crystal & space group & system & expt. & method & remark & result \\
\hline
Sn2STe & R-3m & - & - & SevenNet-0 (machine-learned potential) & - & formation energy -0.35 eV/atom \\
monoclinic Al2Ga2N2PAs & No. 6 & 3 + 3 superlattice & - & DFT (PBEsol) & - & density of states within about 0.4 eV of the Fermi level 0.106 states/eV per atom \\
orthorhombic LaThZn4 & No. 47 & 1 + 1 superlattice & - & DFT (PBEsol) & - & formation energy -0.29 eV/atom \\
orthorhombic TiSiO4 & No. 65 & - & - & DFT (PBEsol) & - & hole mass (harmonic mean over directions) 1.688 m_e \\
hexagonal La2O3 & No. 164 & - & band gap = 6.0 eV & PBE0@PBE & - & computed band gap 6.47 eV \\
MgCdZn2O4 & P4/mmm & 1 + 1 superlattice & - & DFT (LDA) & - & bulk modulus 182 GPa \\
tetragonal NaLiTe & No. 129 & - & - & MACE-MPA-0+D3(BJ) (machine-learned potential) & - & shear modulus (Hill average) 14.96 GPa; Young's modulus (Hill average) 37.68 GPa; elastic constant C11 60.18 GPa; elastic constant C12 5.16 GPa; elastic constant C13 14.19 GPa; elastic constant C33 47.59 GPa \\
ScGaS3 & - & isolated sheet, two layers, parallel, S over Ga & - & PBE+D3(BJ) & - & binding energy of the two layers 0.342 J/m² \\
B2S2Te & - & isolated sheet, two layers, parallel, S over a deeper S & - & PBE+D3(BJ) & - & computed band gap 0.00 eV \\
InTe & - & isolated sheet, two layers, parallel, Te over a hollow & - & HSE06@PBE & - & computed band gap 1.50 eV \\
cubic perovskite SrTiO3 & - & - & electron mass = 1.3 m_e (density-of-states, degenerate n-type, Schottky barrier tunnelling) & DFT (PBE) & - & electron effective mass 0.57 m_e \\
TlGaSeTe & - & isolated sheet, two layers, turned 180°, Te over Se & - & PBE+D3(BJ) & doubtful & work function 4.57 eV \\